NbSi2 in P6222, Na on Si's site, rich limits set by the pure elements or spontaneous vacancies, ignoring other compounds by RPBE on r²SCAN geometries (remark: not checked against measurements) => defect formation energy of dissolved Na, Nb-rich chemical potentials, bulk Na reference 2.50 eV, defect formation energy of dissolved Na, Si-rich chemical potentials, bulk Na reference 3.29 eV